Simulation summary

| formula | case | theory | remark | thermodynamically stable charge state for a Fermi energy at the VBM of single-layer WS$_2$ [e] | stable charge state with the Fermi level at the conduction band minimum of monolayer WS$_2$ [e] |
|---|---|---|---|---|---|
| O vacancy with 2 N in place of 2 O beside it near the interface of amorphous HfO2 on monolayer WS2 | 1.1 Å from interface 1 on the amorphous HfO$_2$ side | HSE06+D3(BJ) | one site in one model; shallow levels aren't counted; involves a charge at which two N have bonded as N2 or its anion; the defect moves or rebonds away from this site; includes a wider rearrangement of the stack | 6 | 0.00 |